Simulation summary

r2SCAN+rVV10//rev-vdW-DF2 gives Rh(cyclo[CH2CH2CHCHCH2CHCHCH])(EtCp) adsorbed on Rh(211) (remark: the same calculation in rev-vdW-DF2 missed its lab check; some starts fell apart, so it may be short-lived; the slab's lower magnetic state isn't used) a ΔEf (vs. Rh(s), CH₄(g), H₂(g)) of 12.50 eV.

rev-vdW-DF2 gives WI₂/t-WSi₂(112) (Si-terminated) (remark: this method missed its lab check; some starts fell apart, so it may be short-lived) a ΔEf (vs. W(s), HI(g), H₂(g)) of -2.73 eV.